{"formula": "bcc Mo Σ5 (310)[001] symmetrical tilt grain boundary with P impurity", "case": "one Mo atom replaced by solute per 0.78 nm² of GB, 1.2 Å from the boundary plane", "xc": "r2SCAN", "remark": "this method missed its lab check", "dopant or impurity segregation energy, bulk Mo substitutional site as zero (negative if trapped) [eV]": -1.26}